DFT results

According to r²SCAN+rVV10, the reaction O-AlMeCl* + H2 → O-AlHCl* + CH4 (co-reactant's ligand exchange; following O-H* + AlMe2Cl → O-AlMeCl* + CH4; the grafted Al is bonded to one O and one OH of the surface) on low-cristobalite SiO2(101) carrying 4.9 single (Q³) SiOH groups per 100 Å² (calculated in a cell of 1.63 square nanometers) has an energy of the slab's highest occupied state with respect to vacuum prior to reaction of -7.32 eV, a slab LUMO energy relative to vacuum before the reaction step of -1.82 eV and a transition-state shift in the cell's outward dipole with respect to the surface before the reaction step of 0.20 e Å.